DFT results

Task: estimate the PBE0-D3(BJ)/SMD//B3LYP-D4 result for the reaction GeH$_{2}$F-GeH$_{3}$ + H2O (Ge-Ge cleavage, aqueous, Ge cluster model) (+3 explicit H2O, pure H2O, associative) (remark: this method missed its lab check; the change with temperature is unreliable; ωB97M-V's barriers for Ge and SiGe are far above those from measured etch rates).
Answer: common logarithm of the transition-state theory (TST) rate per bond per second in pure water at 80 °C -9.9 and common logarithm of the transition-state theory (TST) rate per bond per second in pure water at 160 °C -7.1